Computed values

We ran r2SCAN+rVV10 on the reaction Si-N + HF → Si-F + H-N of one molecule with one Si-N bond in amorphous SiCN:H with a hydrogen content of 39 at.% (simulation cell Si36N22C28H54) (at one 1.77 Å bond picked as typical, with the attacked Si bonded to 1 N and 3 C, and the leaving N to 3 Si at angles of 113° and 119° to the bond, in the product) (remark: the glass is a bond-switching model) and found that its distance from the attacked Si to the leaving N is 3.26 Å, its distance from the attacked Si to the molecule's F is 1.63 Å, its distance from the molecule's F to the transferred H is 1.89 Å and its distance from the leaving N to the transferred H is 1.02 Å.